First-principles data

Calculations on an ordered monolayer of the phosphonic acid C18H39O3P (R-PO(OH)2 → RPO3H* + ½ H2, R = octadecyl) on bare β-Mo2N-type tetragonal W2N(001) (areal density 3.64 nm⁻², 2-molecule supercell) with optB88-vdW on rev-vdW-DF2 geometries (remark: not checked against measurements; noisy by about 0.05 eV) yield a work function of the uncoated surface of 4.24 eV.
With BEEF-vdW on rev-vdW-DF2 geometries, we obtain for an ordered monolayer of the carboxylic acid C8H8O2 (R-COOH → RCOO* + ½ H2, R = benzyl) on bare Ta(110) (3.72 molecules per nm², 2 per cell) (remark: not checked against measurements) a work function of the uncoated surface of 5.01 eV.